First-principles data

transition-state theory on optB88-vdW//r2SCAN+rVV10 run on pristine W(110), reaction [C5H14NSi]* + AlMe3 → Me* + [C5H14NSi]AlMe2* (AlMe3 = trimethylaluminium) at a full inhibitor layer of (dimethylamino)trimethylsilane (bound by SiMe3(NMe2) → SiC5H14N* + ½ H2; 2.0 per nm²), 1.48 nm² supercell, gas pressure 10 Pa (remark: not checked against measurements; from a constrained structure, not a true saddle; other bonds change too; the product can fall back, so it assumes a further step that takes 1 s; with estimated vibrations) finished: log10(r_net / s⁻¹) per site at 150 °C, competing reactions neglected = -0.1, log10(r_net / s⁻¹) per site at 250 °C, competing reactions neglected = -2.9, log10(r_net / s⁻¹) per site at 350 °C, competing reactions neglected = -4.9